First-principles data

BaAgAuSnSe4 (C2) / r2SCAN+rVV10 / mean on site force constant (Ag) 63 N/m / mean on site force constant (Ba) 46 N/m / mean on site force constant (Au) 99 N/m / mean on site force constant (Sn) 193 N/m / mean on site force constant (Se) 107 N/m